First-principles data

At the vdW-DF-cx level, the v(P)⁰ defect in tetragonal V₅B₂P in No. 140 (vs. pure elements, 32 atoms/cell) (remark: doubtful: it includes the strain energy of another functional's geometry) shows a formation energy of 6.20 eV.

According to PBEsol, a (11-20) film of BeZnS2 (about 7 Å thick ({110} on the underlying cubic axes)) has an electron affinity of 3.26 eV.

According to r²SCAN, monoclinic titanium ruthenium iron carbide (TiRu₂FeC) in No. 12 has a theoretical band gap of 0.00 eV.

According to PBEsol, a (111) surface slab of molybdenum oxide (MoO₂) (around 8 angstroms thick, outermost oxygen swapped out for sulfur) has a net magnetic moment of 0.20 μB per atom.

At the r²SCAN level, orthorhombic BaPtGaPbGe in No. 39 shows a volume of 24.4 Å³ per atom.

At the PBEsol level, a neutral Bi-on-Te antisite (site 3 of 4) in MnBi2Te4 in P-1 (28-atom cell) (remark: not the ground state) shows a net spin moment of the cell of 19 μB and a largest spin moment on one atom of 4.215 μB.

According to r2SCAN+SOC, hexagonal HfPo in No. 194 (remark: doubtful: it includes the strain energy of another functional's geometry) has a formation energy of -0.04 eV per atom.

At the r²SCAN level, the (100) face of monoclinic potassium cadmium chloride (K₂CdCl₄) in No. 12 (22.9 Å slab) shows a surface energy of 0.22 J/m².

According to HSE06, orthorhombic CdHg₃STe₃ in No. 38 has a theoretical gap between filled and empty levels of 0.136 eV.

At the r²SCAN level, the S(As) defect (site 1 of 4) in tetragonal Ga₂Al₂B₃As₇ in No. 119 (doped with 14.3% sulfur) shows a lattice constant c of 36.79 Å, a mean distance from the doped site to its 4 nearest neighbours of 2.199 Å and a change in volume per atom of -1.450 %.

According to r²SCAN, the Hᵢ⁰ defect in tetragonal yttrium ruthenium cobalt silicide (Y₂RuCoSi₂) in No. 115 (24-atom supercell) has a largest shift of a host atom of 0.095 Å.

At the PBEsol+DMFT level, FePd2Ni5 in C2/m shows a largest lasting moment of a d shell in the paramagnet of 2.534 μB and a largest instantaneous moment of a d shell of 2.767 μB.

According to PBEsol, the Pt(Ni) defect in cubic intermetallic Rh₃Ni in No. 221 (1/8 substitution) (remark: doubtful) has a net spin moment of the cell of 12.42 μB.

At the LDA level, a neutral Si vacancy (site 2 of 3) in Ca2TaPt3Si4 in P-4m2 (40-atom cell) shows a density of states within about 0.4 eV of the Fermi level of 0.474 states/eV per atom.

At the MACE-MPA-0 (machine-learned potential) level, orthorhombic SrCa₂PdAl₃Ge₂ in No. 38 shows a formation energy of -0.59 eV per atom.

According to r²SCAN, the V(Zr)⁰ defect (next to 2 Ge and 4 Si) in monoclinic Zr₃GeSi in No. 12 (30-atom supercell) has a density of states within about 0.4 eV of the Fermi level of 0.683 states/eV per atom.